Formula & System & Functional & Result \\
\hline
aqueous [CrO3(H3PO4)] & tetrahedral, singlet, ligand bound by 1 phosphoryl O, protonated at phosphoryl O ×3; ligand, in any protonation state: phosphate & ωB97M-V/SMD//B3LYP-D4 with no outer waters & partial charge on Cr from IAO population analysis 1.42 e; total IAO charge on coordinated H₃PO₄ 0.34 e; mean q_IAO per oxo ligand -0.59 e; intrinsic atomic orbital (IAO) charge of the most positive hydrogen 0.465 e \\
aqueous [Cr(NH3)(H2O)5]²⁺ & octahedral, quintet & ωB97M-V/SMD//B3LYP-D4 with no outer waters & partial charge on Cr from IAO population analysis 1.28 e; intrinsic atomic orbital charge on the ammonia ligand 0.19 e; average IAO charge per water ligand 0.11 e; intrinsic atomic orbital (IAO) charge of the most positive hydrogen 0.439 e; N_α − N_β on Cr 3.90 \\